Computed values

Formula, Space group, Method, Remark, net magnetic moment μ [μB/atom]
Ba12Sr4Ca7GeMo8O48, "Cm, No. 8", hybrid DFT (HSE06), -, 0.00
PbSi17O36, "I-4, No. 82", DFT (r2SCAN), -, 0.00
Sc9Co4Ga3, "P4/mmm, No. 123", DFT (r2SCAN), -, 0.00
LiGdGe30Te24Se8, "Cm, No. 8", r2SCAN+rVV10, the magnetic order is undecided, 0.11
Ba3FeMo2O12, "C2/c, No. 15", DFT (r2SCAN), -, 0.00
LaFe4Co5Si4, "I4/mcm, No. 140", DFT (r2SCAN), the magnetic order is undecided, 0.00
YIr3Sn2, "Pmmn, No. 59", DFT (r2SCAN), -, 0.00
ordered CuInTe0.5S1.5, "C2, No. 5", DFT (r2SCAN), -, 0.00
beryllium hydrogencarbonate (Be(HCO3)2), "C2221, No. 20", r2SCAN+rVV10, -, 0.00
GdAg11AlAs3Se16, "Pm, No. 6", r2SCAN+rVV10, the magnetic order is undecided, 0.22
AgFe(CO3)(SeO3), R3, r2SCAN+U, -, 0.00
FeNi7N, "Pmma, No. 51", DFT (r2SCAN), the magnetic order is undecided, 0.00
ordered K1.2Li0.8BaMgH6, "P1, No. 1", DFT (r2SCAN), -, 0.00
NH4Cd2F5, P21/m, r2SCAN+rVV10, -, 0.00
CoFe4Te4, "Pmm2, No. 25", DFT (r2SCAN), -, 0.00
Ti16Os16Ir16Ga15Ge, "I-43m, No. 217", DFT (r2SCAN), -, 0.00